Calculated properties

Compound & System & Theory & Remark & Result \\
\hline
Si-O cleavage by aqueous HF/CH3COOH in a Si(OSiH3)2F-OSiH3 cluster representing SiO2 & associative route in 1 M pre-associated etchant with 3 extra explicit solvent waters & LC-ωPBE-D3(BJ)/SMD//B3LYP-D4 & this method missed its lab check & activation free energy at 25 °C (largest rise from the reactants or any earlier minimum) 47.8 kJ mol⁻¹; log10(k_Eyring/s⁻¹) per bond at 25 °C with 1 mol/L pre-associated etchant 4.4 \\
the aqueous cleavage of the Ge-H bond of Ge(SiH3)2(OH)-H (a cluster model of SiGe) by OH⁻ & 3 further explicit waters, etchant at 1 mol/L, an alternative to the lowest path found, associative path & ωB97M-V/SMD//B3LYP-D4 & this method missed its lab check; ωB97M-V's barriers for Ge and SiGe are far above those from measured etch rates & activation free energy at 25 °C (largest rise from the reactants or any earlier minimum) 102.9 kJ mol⁻¹ \\
Si–C bond cleavage in the SiC or SiCO cluster model Si(OH)2F-CH2SiH3 by HF in aqueous solution & 1 M etchant, 3 more waters treated explicitly, associative channel, distinct from the lowest-lying path found & PBE0-D3(BJ)/SMD//B3LYP-D4 & this method missed its lab check & activation free energy at 25 °C (largest rise from the reactants or any earlier minimum) 155.2 kJ mol⁻¹ \\
the aqueous cleavage of the Ge-Si bond of GeH(OH)2-SiH3 (a cluster model of SiGe) by F⁻ & 3 further explicit waters, etchant at 1 mol/L, associative path & PBE0-D3(BJ)/SMD//B3LYP-D4 & this method missed its lab check; ωB97M-V's barriers for Ge and SiGe are far above those from measured etch rates & activation free energy at 25 °C (largest rise from the reactants or any earlier minimum) 128.9 kJ mol⁻¹; log10 of the Eyring rate constant per bond (s⁻¹) at 25 °C and 1 M etchant -9.8 \\
Si-C bond-breaking step in wet etching of low-k SiCOH (modeled by the Si(OH)2F-CH3 cluster) by aqueous HF2⁻ & 1 M etchant, 3 more waters treated explicitly, associative channel, distinct from the lowest-lying path found & ωB97M-V/SMD//B3LYP-D4 & this method missed its lab check & activation free energy at 25 °C (largest rise from the reactants or any earlier minimum) 143.0 kJ mol⁻¹ \\
Si-C bond-breaking step in wet etching of low-k SiCOH (modeled by the SiF3-CH3 cluster) by aqueous OH⁻ & 2 added explicit waters, c(etchant) = 1 mol/L, along the associative path & ωB97M-V/SMD//B3LYP-D4 & this method missed its lab check & activation free energy at 25 °C (largest rise from the reactants or any earlier minimum) 141.8 kJ mol⁻¹; log10 of the Eyring rate constant per bond (s⁻¹) at 25 °C and 1 M etchant -12.0; log k2 (Eyring, per bond, k2 in M⁻¹ s⁻¹, 25 °C, infinite dilution) -1.9 \\
the aqueous cleavage of the Ge-Ge bond of GeH2(GeH3)-GeH3 (a cluster model of germanium) by HF with HCl & 3 further explicit waters, etchant at 1 mol/L, its parts already together, an alternative to the lowest path found, dissociative path & r²SCAN-D4/SMD//B3LYP-D4 & this method missed its lab check; rough, as a constrained structure stands in for a saddle; ωB97M-V's barriers for Ge and SiGe are far above those from measured etch rates & activation free energy at 25 °C (largest rise from the reactants or any earlier minimum) 166.5 kJ mol⁻¹ \\
breaking of the Si-O bond in a cluster model of SiO2, Si(OSiH3)3-OH, on reaction with HF2⁻ in the aqueous phase & 3 added explicit waters, c(etchant) = 1 mol/L, along the associative path & DLPNO-CCSD(T)/CBS//B3LYP-D4 plus ωB97M-V/SMD solvation & this method missed its lab check & activation free energy at 25 °C (largest rise from the reactants or any earlier minimum) 60.2 kJ mol⁻¹; log10 of the Eyring rate constant per bond (s⁻¹) at 25 °C and 1 M etchant 2.3 \\
reaction in which the F⁻ anion, accompanied by the NH4⁺ cation, splits the Si–O bond of Si(OSiH3)2(CH3)–OSiH3 (a cluster model of a low-dielectric-constant organosilicate) in water & associative route in 1 M pre-associated etchant with 3 extra explicit solvent waters & ωB97M-V/SMD//B3LYP-D4 & this method missed its lab check & activation free energy at 25 °C (largest rise from the reactants or any earlier minimum) 76.0 kJ mol⁻¹; log10(k_Eyring/s⁻¹) per bond at 25 °C with 1 mol/L pre-associated etchant -0.5 \\
Si–H oxidation in Si(SiH3)3–H (Si model cluster) by ClO⁻(aq) & alternative to the lowest reaction path found, via single-step oxidation, 3 extra explicit waters, c(etchant) = 1 mol/L & PBE0-D3(BJ)/SMD//B3LYP-D4 & this method missed its lab check & activation free energy at 25 °C (largest rise from the reactants or any earlier minimum) 82.8 kJ mol⁻¹ \\
aqueous cleavage of the B-N bond of B(OH)2-NHBH2 (a cluster model of boron nitride) by water (helped by H3PO4) & 1 M etchant, 3 more waters treated explicitly, associative channel, distinct from the lowest-lying path found & ωB97M-V/SMD//B3LYP-D4 & this method missed its lab check & activation free energy at 25 °C (largest rise from the reactants or any earlier minimum) 88.3 kJ mol⁻¹ \\
aqueous reaction SiH(OH)2-NHSiH3 + F⁻ (Si–N cleavage, SiN_x cluster model) & 1 M etchant, 3 more waters treated explicitly, associative channel, distinct from the lowest-lying path found & ωB97M-V/SMD//B3LYP-D4 & this method missed its lab check; ωB97M-V's Si-N barriers are far below those from measured etch rates & activation free energy at 25 °C (largest rise from the reactants or any earlier minimum) 69.4 kJ mol⁻¹ \\
Si–Si bond cleavage by water in the Si cluster model Si(SiH3)3-SiH3 in the aqueous phase & 3 additional explicit water molecules, pure water, direct pathway without an adduct & ωB97M-V/SMD//B3LYP-D4 & this method missed its lab check & activation free energy at 25 °C (largest rise from the reactants or any earlier minimum) 155.4 kJ mol⁻¹; log10 of the pseudo-first-order Eyring rate constant per bond in s⁻¹ at 25 °C in pure water -14.4 \\
Si–Si bond breaking by F⁻ attack on SiH2(SiH3)-SiH3 in water (cluster model for Si) & 3 added explicit waters, c(etchant) = 1 mol/L, along the associative path & LC-ωPBE-D3(BJ)/SMD//B3LYP-D4 & this method missed its lab check; rough, as its top isn't a saddle & activation free energy at 25 °C (largest rise from the reactants or any earlier minimum) 122.0 kJ mol⁻¹; log10 of the Eyring rate constant per bond (s⁻¹) at 25 °C and 1 M etchant -8.6 \\
aqueous cleavage of the Si-O bond of Si(CH2NH2)(OH)2-OSiH3 (a cluster model of a low-k film or a silane's monolayer) by water (helped by H3PO4) & 3 added explicit waters, c(etchant) = 1 mol/L, along the associative path & LC-ωPBE-D3(BJ)/SMD//B3LYP-D4 & this method missed its lab check & activation free energy at 25 °C (largest rise from the reactants or any earlier minimum) 48.0 kJ mol⁻¹; log10 of the Eyring rate constant per bond (s⁻¹) at 25 °C and 1 M etchant 4.4 \\
the aqueous cleavage of the Si-Si bond of Si(SiH3)F2-SiH3 (a cluster model of silicon) by F⁻ with NH4⁺ & 3 further explicit waters, etchant at 1 mol/L, its parts already together, associative path & LC-ωPBE-D3(BJ)/SMD//B3LYP-D4 & this method missed its lab check & activation free energy at 25 °C (largest rise from the reactants or any earlier minimum) 82.4 kJ mol⁻¹; log10(k_Eyring/s⁻¹) per bond at 25 °C with 1 mol/L pre-associated etchant -1.6 \\